DFT results

## substrate-free film of 6 cation layers cut parallel to (100) from crystalline GeO2 of the α-PbO2 structure type (Pbcn), orientation given in the axes of a 4.3 × 5.3 × 4.8 Å cell, both faces clean
r²SCAN+rVV10 results
remark: not checked against measurements
cation interlayer distance d_1,2, counted from the surface and averaged over the two sides of the slab: 2.117 angstrom
cation interlayer distance d_2,3, counted from the surface and averaged over the two sides of the slab: 2.148 angstrom
cation interlayer distance d_3,4, counted from the surface and averaged over the two sides of the slab: 2.158 angstrom

## the reaction N2H4* + Cl* → NH2NH* + HCl* on Rh(111)
harmonic transition-state theory on optB88-vdW//rev-vdW-DF2 results
remark: the same calculation in rev-vdW-DF2 missed its lab check on barriers
common logarithm of the rate constant of the forward reaction in s⁻¹ per site, at 200 °C and unit coverages: -0.6
common logarithm of the rate constant of the forward reaction in s⁻¹ per site, at 300 °C and unit coverages: 1.8
common logarithm of the rate constant of the forward reaction in s⁻¹ per site, at 400 °C and unit coverages: 3.5
log10 of the reverse rate constant in s⁻¹ at 300 °C, per site at unit coverages: 9.0

## interstitial O at the 180° domain wall on (010) in polar orthorhombic (Pca21) HfO2, tetragonal order reversed and polar layers in registry across the DW (local Pbca structure), defect charge -2, site (0, 0, 0.5) of the nonpolar reference cell, 1 defect/53 Å² of DW
HSE06 on r²SCAN+rVV10 geometries results
remark: not checked against measurements; the defect partly reverses its neighbours; the defect changes its form as the wall passes; uncorrected for its images' field, which can attract the wall
absolute energy difference between the two domains: 0.000 eV

## Ag at the bcc Mo Σ5 (210)[001] symmetric tilt GB, substitutional at the most compressed Mo site, one solute per 0.89 nm²
DFT-r2SCAN results
remark: this method missed its lab check
segregation energy relative to a substitutional site in bulk Mo (negative = favorable segregation): -0.52 eV

## methylated amorphous SiO2 (a model of SiOCH), with 2.8 Si-CH3 and 1.4 OH per nm², reaction O-H* + Mo(NtBu)2(NMe2)2 → O-Mo(NtBu)(NHtBu)(NMe2)2* (Mo(NtBu)2(NMe2)2 = bis(tert-butylimido)bis(dimethylamido)molybdenum), 1.45 nm² cell
HSE06-D3(BJ)//r²SCAN+rVV10 results
remark: not checked against measurements; one patch of a glass that a learned potential made; the slab may have a lower form
reaction energy from the separated reactants to the adsorbed products: -1.28 eV

## a-Ta2O5 slab with 4.7 surface OH per nm², reaction [C2H5O]* + Ru(tmm)(CO)3 → [C2H5O]Ru(tmm)(CO)2* + CO (Ru(tmm)(CO)3 = tricarbonyl(trimethylenemethane)ruthenium) at a full inhibitor layer of ethanol (bound by EtOH + OH* → C2H5O* + H2O; 4.7 per nm²), less one molecule per cell,, at a gas pressure of 10 Pa, in a 1.27 nm² simulation cell
transition-state theory on rev-vdW-DF2//r²SCAN+rVV10 results
remark: not checked against measurements; an unconfirmed saddle; one patch of a glass that a learned potential made; the slab has a lower form; with estimated vibrations
log10(k/s⁻¹) from the adsorbed state at 250 °C: -5.6

## gaseous octamethylcyclotetrasiloxane (OMCTS), O atom (bonded to 2 Si; one of 4 alike), isolated molecule
HSE06 ΔSCF on r²SCAN+rVV10 geometries results
O 1s ionization potential (IP, relative to vacuum, aligned to one experimental line): 537.03 eV
O 1s chemical shift referenced to the oxygen atom bonded to 2 H in the free H2O molecule: -2.87 eV

## amorphous organosilicate dielectric (SiCOH) with a CH2 bridge fraction of 0.25 (model composition Si32C16O48H32), reaction Si-O + H2O → Si-OH + H-O of one molecule with one Si-O bond, for one representative 1.63 Å Si–O bond, attacked Si coordinated by 4 O, leaving O by 2 Si, Si–O–Si angle 144°
r²SCAN on r²SCAN+rVV10 geometries results
remark: barely checked against measurements; the glass is a bond-switching model; probably about 0.2 eV too low, to judge by coupled cluster on molecules
transition state energy ETS (referenced to the free gas and pristine glass): 1.63 eV
reaction barrier measured from the molecule's most stable state beside the bond: 1.92 eV

## β-Ga2O3:Hf (C2/m, [Hf] = 6.3×10²⁰ cm⁻³, on 1.67% of Ga sites), neutral dopant in a periodic supercell, site coordinated by 6 O, undoped r2SCAN lattice parameters, without SOC
DFT-r2SCAN results
remark: the same calculation in HSE06 missed its lab check
shift of the absorption onset to higher energy on filling the rigid bands of the undoped host with as many electrons: 0.845 eV
electron optical mass (pristine host, rigid-band model, same carrier concentration): 0.390 m₀
unscreened plasmon energy of the undoped host at matched electron density in the rigid-band approximation (RBA): 1.50 eV

## perovskite SrTiO3 with 3 Ba for Sr in 4 formula units, lowest arrangement found, (110) film at 0% biaxial strain, space group Pm, pseudocubic axes a ≤ b, single domain at 0 K and fixed strain
DFT-PBEsol results
remark: the same calculation in r2SCAN+rVV10 missed its lab check; for one orientation of the dopants; the cell is polar, so this may be a frozen ferroelectric's response; omits the quantum motion that keeps real SrTiO3 non-polar
lowest principal static k-value: 44.2
intermediate principal static dielectric constant: 89.8
largest principal component of the total (electronic + ionic) static dielectric tensor: 91.8

## crystalline SnO2 (space group P42/mnm), etch reaction SnO2(s) + 4 HCOOH(g) → Sn(HCOO)4(g) + 2 H2O(g)
HSE06-D3(BJ)//r²SCAN+rVV10 results
remark: only r2SCAN+rVV10 has a lab check's verdict
overall reaction energy, normalised to the number of atoms removed: 0.74 eV

## the gas-phase reaction LaCp3(py) → LaCp3 + pyridine, py: pyridine
a collision-limit estimate on ωB97M(2)//PBE0-D3(BJ) results
remark: not checked against measurements
log10 of the upper-bound first-order rate constant (s⁻¹) in the high-pressure limit at 200 °C: 8.9
log10 of the upper-bound first-order rate constant (s⁻¹) in the high-pressure limit at 300 °C: 10.5
log10 of the upper-bound first-order rate constant (s⁻¹) in the high-pressure limit at 400 °C: 11.7

## OSG (SiCOH) with two methyl groups per three Si atoms (modeled as Si27C18O45H54), reaction Si-O + HF → Si-F + H-O of one molecule with one Si-O bond, single representative site, Si-O length 1.63 Å, attacked Si coordination 3 O + 1 C, leaving O coordination 2 Si, Si-O-Si angle 148 deg, intact molecule beside the bond
r²SCAN+rVV10 results
remark: the glass is a bond-switching model
Bader charge on Si at the site of attack: 3.16 e
Bader charge of the leaving oxygen: -1.62 e
Bader charge of the molecule-derived F: -0.80 e
Bader effective charge of the H atom that undergoes transfer: 0.75 e

## beta-Ga2O3 (space group C2/m), Te on O's site, on the O site with 3 Ga neighbours at a mean 1.91 Å, net spin 1 μB at charge +1 and 0 μB at charge 0
DFT-r2SCAN results
remark: one charge is never the lowest (negative U); such values missed their lab check
reorganization energy in charge state +1, from the optimized geometry of charge state 0: 0.87 eV
electron–phonon coupling strength (Huang–Rhys factor) in charge state +1, from the geometry of charge state 0: 35
energy of the effective phonon mode at charge +1, 1D configuration coordinate for the +1/0 transition: 19 meV
reorganization energy in charge state 0, from the optimized geometry of charge state +1: 0.99 eV
electron–phonon coupling strength (Huang–Rhys factor) in charge state 0, from the geometry of charge state +1: 37
energy of the effective phonon mode at charge 0, 1D configuration coordinate for the +1/0 transition: 21 meV

## C diffusion into the Ru(0001) surface, 1.7 C/nm², most stable surface site → most stable subsurface site within the top 2.15 Å
RPBE on rescaled rev-vdW-DF2 geometries results
overall barrier height excluding zero-point energy: 1.55 eV

## anatase-structured TiO2–SiO2 ordered as a (001) superlattice, 2/2 cation-plane stacking, zero stress, P21/m symmetry
HSE06 on r²SCAN+rVV10 geometries results
remark: not checked against measurements
theoretical band gap: 3.84 eV